DFT results

We ran r²SCAN+rVV10, from the optical spectrum on KBaBi2O6 [Fm-3m] and found that its Drude plasma energy ħω_p is 4.01 eV.

When SrS2O6 [R-3] is calculated with DFT (r2SCAN), the εs is 22.7.

When Tl2VO3 [Pnma] is calculated with r²SCAN+U, the bulk modulus K is 28 GPa.

We ran QSGW on CaCd(CN2)2 [R-3m] and found that its calculated band gap Eg is 5.93 eV.

When LiMg2Sc2AsS4 [C2/m] (carriers: holes) is calculated with hybrid DFT (HSE06), the smallest principal hole effective mass in HSE06 without spin-orbit coupling is 0.19 m_e, the mh* (HSE06, no SOC, heaviest direction) is 5.01 m_e, the assured m*_DOS,h (HSE06, no SOC) is 0.86 m_e, the p-type Fermi surface complexity factor calculated with HSE06 neglecting spin–orbit interaction is 2.7, the assured hole Fermi surface complexity factor (HSE06, without SOC) is 2.7 and the min[EVB(k) − E_(VB−1)(k)] near the VBM (HSE06, SOC neglected) is 0.92 eV.

When Cs3CuO3 [P-1] is calculated with r²SCAN+U, the energy relative to competing phases is 37 meV/atom.

When the Sn3Ge5Si2O20(100) surface [P2] is calculated with DFT (r2SCAN), the surface energy σ is 1.41 J/m^2.

We ran hybrid DFT (HSE06) on Li2BiAuO4 [I4/mcm] and found that its calculated direct gap Eg^dir is 2.20 eV, its calculated energy gap including spin-orbit interaction is 1.20 eV, its crystal density is 8.92 g/cm³ and its energy relative to competing phases is 283 meV/atom.

When Y3ZrN4 [Cmmm] is calculated with DFT (r2SCAN), the calculated band gap Eg is 0.00 eV.

We ran r²SCANh on Li2VO3 [C2/m] and found that its calculated direct gap Eg^dir is 2.33 eV, its crystal density is 3.70 g/cm³ and its energy relative to competing phases is 31 meV/atom.

When Cs2ZrBi2 [Ibam] (temperature: 300) is calculated with hybrid DFT (HSE06), the maximum directional lattice thermal conductivity κ_lat at T = 300 K (BTE with HSE06 force constants) is 1.10 W/mK, the average lattice thermal conductivity without isotope scattering at 300 K from the Boltzmann transport equation using HSE06 is 0.54 W/mK, the 4ph share of the total scattering rate of heat-carrying phonons at 300 K (HSE06 phonon BTE) is 24.5 %, the HSE06 BTE mean free path Λ50 at 50% thermal conductivity accumulation at 300 K is 10.5 nm, the phonon thermal conductivity along a at 300 K from the BTE with HSE06 force constants is 0.27 W/mK and the bb component of the lattice thermal conductivity tensor at 300 K (BTE with HSE06 force constants) is 0.22 W/mK.

We ran r²SCAN+rVV10 on BiGeTe2 [R-3m] and found that its plasma frequency along the a axis is 6.57 eV, its plasma frequency along the b axis is 6.57 eV, its plasma frequency along the c axis is 9.35 eV and its largest principal value of the plasma frequency tensor is 9.35 eV.